Calculations on ordered Cs₀.₅Rb₀.₅SrP (No. 99) with DFT (PBEsol) yield an electron band mass of 0.26 m₀.
Calculations on Mg₄TeO₇ (No. 146) with DFT-LDA (remark: doubtful) yield an electron band mass of 2.42 m₀.
Calculations on ScInN2 (P4/nmm) with DFT (PBEsol) yield an electron band mass of 0.29 m₀.
Calculations on Ga₇P₅As₂ (No. 160) with r2SCAN meta-GGA (remark: doubtful) yield an electron band mass of 0.21 m₀.
Calculations on BiSbV₂O₈ (No. 3) with r2SCAN meta-GGA yield an electron band mass of 1.27 m₀.
With GFN1-xTB (tight binding), we obtain for SnC₅Si₂ (No. 82) an electron band mass of 0.96 m₀.
With r2SCAN meta-GGA, we obtain for ordered Cs₀.₂₅K₀.₂₅Rb₀.₅MgP (No. 107) an electron band mass of 0.22 m₀.
With HSE06 hybrid DFT, we obtain for Sc2SbAsO6 (R3m) an electron band mass of 0.72 m₀.